Computed values

We ran a collision-limit estimate on ωB97M-V//PBE0-D3(BJ) on the gas-phase reaction YCp2(NCO) → YCp2 + NCO (remark: not checked against measurements) and found that its common logarithm of an upper bound on the high-pressure-limit rate constant in s⁻¹ at 200 °C is -41.1, its common logarithm of an upper bound on the high-pressure-limit rate constant in s⁻¹ at 300 °C is -30.7 and its common logarithm of an upper bound on the high-pressure-limit rate constant in s⁻¹ at 400 °C is -23.4.
When the reaction Hf* + 4 F* + 3 CH3OH(g) → Hf vacancy + HfF(OCH3)3(g) + 3 HF(g) at a top Hf atom (originally bonded to 6 F) on HfF4(100) (surface area of 1.52 nm² per cell) is calculated with RPBE//r2SCAN+rVV10 (remark: r2SCAN+rVV10 missed its lab check on which materials etch), the net reaction energy per atom removed is 2.28 eV.